Simulation summary

Within r2SCAN+rVV10, the reaction Hf(NMe2)4 → C8H23HfN4* + H* (by C-H scission; Hf(NMe2)4 = tetrakis(dimethylamido)hafnium) at a full inhibitor layer of pentanenitrile (bound by BuCN → C5H8N* + ½ H2; 2.5 per nm²), less one molecule per cell, on clean Ru(0001) (1.57 nm² of surface per supercell) (remark: an unconfirmed saddle) is found to have a partial charge of the reacting Ru atom at the transition state from Bader analysis of 0.09 e, a partial charge of the reacting C atom at the transition state from Bader analysis of 0.21 e and a partial charge of the reacting H atom at the transition state from Bader analysis of -0.06 e.